{"compound": "amorphous SiO2 with 4.1 OH per nm²", "system": "etch step (*O)2SiF2 + H2O(g) → (*O)SiF2(OH) + *OH (H2O breaking the Si-O back bond), at a site where one Si atom starts bonded to F at 1.58, F at 1.58, O at 1.59, O at 1.61 Å, 1.45 nm² cell", "method": "r²SCAN+rVV10", "remark": "one patch of a glass that a learned potential made; one site of one small amorphous model; the reference surface relaxed to a lower form; the surface is metastable, as it has a lower form", "Bader charge of the reacting Si atom at the transition state [e]": 3.37, "Bader charge of the reacting H atom at the transition state [e]": 0.65}